DFT results

At the HSE level, MgB12 [#225] shows a computed minimum vertical gap between the valence and conduction bands of 1.91 eV and a computed SOC-corrected band gap of 1.04 eV.
According to r²SCAN, WMoRuRh [#47] has an elastic modulus c11 of 482 GPa, an elastic modulus c12 of 227 GPa, an elastic modulus c13 of 227 GPa, an elastic modulus c22 of 409 GPa, an elastic modulus c23 of 280 GPa and an elastic modulus c33 of 410 GPa.
At the r²SCAN level, Pd2Ag2Ga7 [C2/m] (remark: metallic, and in good metals electrons carry most of the heat) shows a K/μ of 3.44, a speed of longitudinal sound waves of 3.98 km s⁻¹, a shear wave velocity of 1.82 km s⁻¹, a mean sound speed of 2.05 km s⁻¹, a Debye temperature of 240 K and an amorphous limit of the lattice thermal conductivity of 0.65 W/m-K.
At the r²SCAN level, LuRhGe [#62] shows an interband contribution to ε_2 at 3 eV of 13 and an interband contribution to ε_2 at 5 eV of 7.9.
At the r²SCAN level, Ca2PtAu3Ga4 [#115] shows a reflectivity for light of wavelength 450 nm of 62 %, a reflectivity for light of wavelength 550 nm of 70 %, a reflectivity for light of wavelength 633 nm of 72 % and a reflectivity for light of wavelength 650 nm of 72 %.
At the r2SCAN+rVV10 level, C11H13N5 [#2] shows an electron effective mass in a direction tilted 5 degrees from the c axis of 7.8 m₀, a m_e* (6° from [1−10]) of 17 m₀ and a m_e* (22° from [110]) of 46 m₀.
According to r²SCAN, BaSrTaN3 [#15] has an average QTAIM atomic volume of Ba of 25.6 Å3, an average QTAIM atomic volume of Sr of 16.9 Å3, an average QTAIM atomic volume of Ta of 11.4 Å3 and an average QTAIM atomic volume of N of 17.1 Å3.
According to r2SCAN+rVV10, La4PCl5 [#12] has a DOS at the Fermi level of 0.37 per eV per atom.
According to r²SCAN, Sr2PtGa4Ge3 [#115] has a CIE L* of 81, an a* coordinate in CIELAB color space of 1, a CIELAB b* of 3 and a chroma C* of 3.
According to r²SCAN, SmTaO4 [#15] has an avg. Bader charge (Sm) of 2.28 e, an avg. Bader charge (Ta) of 2.94 e and an avg. Bader charge (O) of -1.31 e.
According to r2SCAN+rVV10, Ba2SrS3 [#164] has an energy separation ΔE to the next valence band of 0.00 eV.
According to r²SCAN, Mg2PBr [R-3m] has an electron effective mass of 0.34 m₀.